Computed values

compound  system  functional  remark  result
product complex of the gas-phase protolysis WH2Cp2 + PH3 → WH2(PH2)Cp + CpH  spin multiplicity 1  ωB97X-D3(BJ)  -  hydrogen–carbon distance for the bond that the reaction forms 1.10 Å; Mayer bond order of the new H–C bond made by the reaction 0.94
elementary step Pt(acac)2* → Pt(CH₃C(O)CHC(CH₂)O)(acac)* + H* over Pt(111)  acac: acetylacetonate  RPBE//rev-vdW-DF2  the reactant is unbound in this method, so this means little  E_a from the adsorbed reactant 1.07 eV
amorphous multicomponent oxide with In, Ga and Zn cations in a mole ratio of 2:1:3  In atom (with a share of the trapped electrons; neighbours O at 2.10, 2.17 and 2.28 Å; nearest metal Ga at 2.66 Å; 1.72 Å from the defect) at an O vacancy with one H 3.6 Å away (charge -1; as H on metal; the missing O was bonded to 1 In, 2 Ga and 1 Zn; the metals nearest to the vacant site are Ga at 1.3 Å, In at 1.7 Å, Zn at 2.7 Å, Ga at 3.1 Å and Zn at 3.3 Å)  DFT (r2SCAN)  not checked against measurements; a learned potential made the glass; metals trap two of the electrons, and in HSE06 such forms are almost never as stable as charge +1; without the cell's charged background, about 0.2 eV higher per unit of positive charge; with the core hole its sign may differ  initial-state In 1s core-level shift (CLS) from the mean In binding energy in the defect-free film 0.33 eV; initial-state indium 1s core-electron binding energy minus that of the same atom without the defect -0.07 eV
(011̄2)-oriented InF₃ surface  reaction In(tfac)* + F* + Htfac(g) → In(tfac)2* + HF(g) (tfac = trifluoroacetylacetonate) at a top In atom (originally bonded to 6 F), cell area 1.17 nm²  ωB97M-V//r²SCAN+rVV10  not checked against measurements; a state may be metastable  ligand uptake energy (negative = exothermic) 0.04 eV
rearranged form of bare β-Si3N4(0001), after adsorbing 2.7 H per nm²  reaction 1/2 H2(g) → H(surface), 1.50 nm² cell  HSE06//r²SCAN+rVV10  not checked against measurements; its edge-sharing tetrahedra may be unusually reactive  mean reaction energy between zero coverage and this coverage -1.45 eV
corundum (Al₂O₃)  defect pair of Ca at the Al position and Cu at an interstitial site, charge +1, spin 1/2, about C1 symmetry, nucleus: Ca with 6 O at 2.06 to 2.31 Å, part of the defect, 3.86 Å from the atom with the most spin  hybrid DFT (HSE06)  the isotropic part lacks core polarization  ⁴³Ca hyperfine tensor eigenvalue of smallest absolute value -0.54 MHz; intermediate-magnitude principal value of the ⁴³Ca hyperfine tensor -0.58 MHz; Ca-43 hyperfine principal value with the largest modulus -1.58 MHz
NH₂ on Cp-precovered Ir(111) (1.9 Cp/nm²)  A = 1.61 nm²  rev-vdW-DF2  this method missed its lab check on clean surfaces; the layer rearranges into a lower form than its reference; the clean surface's cell may differ in width  shift in adsorption energy vs. the clean surface (positive if weaker) 0.30 eV
amorphous multicomponent oxide with In, Ga and Zn cations in a mole ratio of 3:2:1  Ga atom (bonded to 5 O at 1.87 to 2.11 Å), quenched structure 7, no defects  DFT (r2SCAN)  such values missed their lab check; a learned potential made the glass  ⁷¹Ga quadrupole coupling constant (C_Q) -10.7 MHz; EFG asymmetry parameter η 0.77